| Crystal | Symmetry | System | Method | Result |
|---|---|---|---|---|
| MoFe$_{2}$B$_{4}$(0 0 1) surface | #71 | 6.2 Å thick | DFT-PBEsol | electron work function 4.66 eV |
| Mg$_{2}$SO(1 1 0) surface | #123 | 14.6 Å thick | PBE0@PBE | E$_{vac}$ − E$_{VBM}$ 7.24 eV |
| NiAs-type NiBi | P63/mmc | Sb substituting for Bi, 12.5% Sb | DFT-PBEsol | density of states within about 0.4 eV of the Fermi energy 0.616 states/eV per atom |
| LaB$_{6}$ | #221 | neutral La self-interstitial, periodic cell with 28 atoms | r2SCAN+rVV10 | density of states within about 0.4 eV of the Fermi energy 0.208 states/eV per atom |